First-principles data

| Formula | Space group | Method | Remark | Second-order elastic constant C11 [GPa] | Second-order elastic constant C12 [GPa] | Second-order elastic constant C13 [GPa] | Second-order elastic constant C33 [GPa] | Second-order elastic constant C44 [GPa] | Second-order elastic constant C66 [GPa] |
|---|---|---|---|---|---|---|---|---|---|
| tetragonal MgAu6Sb | P4/mmm | r2SCAN | elastically unstable | 149 | 117 | 101 | 117 | -14.6 | 27.9 |